{"formula": "interstitial oxygen in amorphous indium gallium oxide (In:Ga = 2:1)", "case": "site with a peroxide configuration at q = 0, O–Ga = 1.86 Å and O–In = 2.17 Å on one O, O–In = 2.22 and 2.52 Å on the other, E_F at the CBM, referenced to ½O2", "xc": "HISS", "remark": "a learned potential made the glass; not checked against measurements, and a related check on crystals missed; one site in one model", "formation energy in charge state 0 [eV]": 0.79}
{"formula": "substitutional Cl at the O site in amorphous Ga2O3", "case": "O site, originally CN = 3 with r(O–Ga) = 1.86, 1.86, 1.91 Å, E_C − E_F = 0, w.r.t. ½Cl2 and ½O2", "xc": "HSE06 (relaxed in HSE06)", "remark": "a learned potential made the glass; not checked against measurements; one site in one model", "formation energy in charge state +1 [eV]": 3.81}
{"formula": "interstitial oxygen in amorphous indium zinc oxide (In:Zn = 1:2)", "case": "at a site where it rests at charge 0 as a peroxide ion, with O bonded to Zn at 1.95 Å, Zn at 2.30 Å, In at 2.31 Å, and O bonded to Zn at 1.93 Å, Zn at 2.11 Å, Zn at 2.41 Å, Fermi level at the conduction band minimum, against ½O2", "xc": "r2SCAN", "remark": "a learned potential made the glass; not checked against measurements, and a related check on crystals missed; a single hole may be bound too weakly; one site in one model", "formation energy in charge state -1 [eV]": 0.00}
{"formula": "atomic Ti adsorbed on Si/Ti-terminated Ti5Si3(0001)", "xc": "rev-vdW-DF2", "remark": "this method missed its lab check", "E_form relative to bulk Ti [eV]": 0.00}
{"formula": "CH3C(O)CHC(CH2)O(ads) on NiSi(111) with Ni/Si termination", "xc": "r2SCAN+rVV10//rev-vdW-DF2", "remark": "the same calculation in rev-vdW-DF2 missed its lab check", "formation energy E_f with respect to gaseous CH4, H2O and H2 [eV]": 3.82}
{"formula": "Zr(CH3NCH2)(N(CH3)2)3 adsorbed on Si-terminated ZrSi2(021) (axes c < a < b)", "xc": "optB88-vdW//rev-vdW-DF2", "remark": "the same calculation in rev-vdW-DF2 missed its lab check", "formation energy ΔE_f with respect to solid zirconium and gaseous CH4, NH3 and H2 [eV]": 2.99}
{"formula": "Mo(CO)3 on O-precovered Mo(110) (11.4 O/nm²)", "case": "slab cell with a surface area of 1.75 nm²", "xc": "RPBE//rev-vdW-DF2", "remark": "the same calculation in rev-vdW-DF2 missed its lab check on clean surfaces; the layer rearranges into a higher form than its reference, and a lower one may exist; the layer has a lower arrangement that the search missed", "formation energy ΔE_f with respect to solid molybdenum and gaseous CH4, H2O and H2 [eV]": 6.64}
{"formula": "hydrogen adatom on chlorine-precovered ruthenium (0001) (7.9 × 10¹⁴ Cl atoms/cm²)", "case": "slab cell with a surface area of 1.02 nm²", "xc": "optB88-vdW//rev-vdW-DF2", "remark": "the same calculation in rev-vdW-DF2 missed its lab check on clean surfaces", "formation energy referenced to gas-phase H2 [eV]": 0.00, "change in adsorption energy relative to the clean surface (positive = weaker binding) [eV]": 0.56}